Simulation summary

Q: What does LDA give for KRhSe2 (P-3m1) (remark: doubtful)?
A: The relative permittivity εr (electronic contribution, averaged over directions) is 12.36 and the static refractive index n(0) averaged over directions is 3.516.